formula & case & functional & remark & result \\
\hline
grain-boundary Mg in fcc Rh, S11 (113)[1$\bar{1}$0] symmetric tilt boundary & 1 solute atom per 0.84 nm² & PBEsol & only its sign in r2SCAN was checked against measurements & Rice-Wang embrittlement energy per solute atom, signed negative for embrittlers and positive for cohesion enhancers, solute at its lowest-energy site on either fracture surface -0.91 eV \\
P substituting for Co at the coincidence interface of Si-terminated CoSi2(111) with Ti(0001) & one solute atom per 0.86 nm², matched at 7:12 surface cells, rotated by 10.9°, Ti strained by -2.2% and -2.2% & r2SCAN & this method missed its lab check; an idealized interface, with no sites tried inside the Ti; the partner has distorted; the fracture surfaces are metastable; the host has moments that may be an artifact; the interface was relaxed in a higher electronic state; the conductor would break within itself first & Rice-Wang change in cleavage work per impurity atom (negative when embrittling), impurity left on the CoSi$_{2}$ side of the cleaved interface -1.47 eV; solute effect on work of separation, ΔW$_{sep}$ per unit area, solute on the CoSi$_{2}$ cleavage surface -0.28 J m⁻² \\